Calculated properties

crystal, space group, case, method, remark, surface energy per unit area [J m-2]
Fe3Pd8, C2/m, (31-2) surface, DFT (r2SCAN), -, 1.59
GaTi4N2, "P63/mmc, #194", (20-23) face, DFT (r2SCAN), -, 2.15
Al3Ni5, "Cmmm, #65", "(010) face, NM calculation", DFT (r2SCAN), -, 2.25
Bi5TiNbWO15, C2, (711) surface, DFT (r2SCAN), -, 0.75
C2SO4F4, "P21/c, #14", (20-1) face, r2SCAN+rVV10, -, 0.12
BeZn7Ca8O16, "Cm, #8", (010) face, DFT (r2SCAN), -, 1.62
Mg2Ga2SeS4, P3m1, (11-20) surface, r2SCAN+rVV10, -, 0.70
Zn2Ge2SbAs3, "C2, #5", (31-1) face, r2SCAN+rVV10, may be polar, 0.84